Simulation summary

formula	system	theory	remark	log10 k_des (s⁻¹) at 200 °C	log10 k_des (s⁻¹) at 300 °C	log10 k_des (s⁻¹) at 400 °C
Cu(hfac)(vtms) adsorbed on Al/Cu-terminated η2-CuAl(001) (axes b < c < a)	hfac: hexafluoroacetylacetonate, vtms: vinyltrimethylsilane, SiC5H12	detailed balance with unit sticking on rev-vdW-DF2	this method missed its lab check on binding energies	-19.8	-13.0	-8.3
BHF2/Rh(100) adsorption system	-	detailed balance with unit sticking on optB88-vdW//rev-vdW-DF2	the same calculation in rev-vdW-DF2 missed its lab check on binding energies; some starts fell apart, so it may be short-lived	13.3	13.3	13.4
AlH(N(CH3)2)2 on Al-terminated Ni2Al3(10-11)	-	detailed balance with unit sticking on optB88-vdW//rev-vdW-DF2	the same calculation in rev-vdW-DF2 missed its lab check on binding energies	-14.6	-8.6	-4.4
Al(N(CH3)2)2Br adsorbed on Al-terminated D023-ZrAl3(110)	-	detailed balance with unit sticking on r2SCAN+rVV10//rev-vdW-DF2	the same calculation in rev-vdW-DF2 missed its lab check on binding energies	-13.5	-7.7	-3.6
Al(dmap)(CH3)2 adsorbed on Al/Cu-terminated θ-CuAl2(101)	dmap: 1-dimethylamino-2-propoxide	detailed balance with unit sticking on rev-vdW-DF2	this method missed its lab check on binding energies	3.2	5.8	7.5
Ru(CH2CHCHCH2)(PhEt) adsorbed on Ru(0001)	PhEt: ethylbenzene	detailed balance with unit sticking on rev-vdW-DF2	this method missed its lab check on binding energies; a bond is so stretched that an adsorbate may be little more than its pieces	-20.2	-13.6	-9.0